- (111)-oriented silicon in which every top surface atom carries one H atom, etch step (*Si)SiHCl2 + HF(g) + H2O(g) → *SiH + H2O(g) + SiHCl2F(g) (HF breaking the last Si-Si back bond, with H2O as the proton's relay), A_cell = 1.15 nm²: r2SCAN+rVV10 Si–H distance of the newly created bond at the product geometry 1.50 angstrom